{"formula": "TiAl₃", "sg": "#139", "case": "Br at an interstitial site, most stable site, Br takes a site of Al and pushes that atom out, Br next to 6 Al and 3 Ti, host Al displaced off the lattice sites", "xc": "r²SCAN", "minimum Br-Al distance [Å]": 2.48, "minimum Br-Ti distance [Å]": 2.61, "distance from Br to the nearest ideal Al lattice site (vacant) [Å]": 0.47}